First-principles data

r2SCAN gives ZnGa6Sn [P4/mmm] a minimum Ga–Ga interatomic distance of 2.86 Å, a first-neighbor distance r(Zn–Ga) of 2.86 Å and a first-neighbor distance r(Ga–Sn) of 2.96 Å. r2SCAN+U gives Mn2ThO6 [No. 12] a first-neighbor distance r(Mn–O) of 1.84 Å and a first-neighbor distance r(Th–O) of 2.32 Å.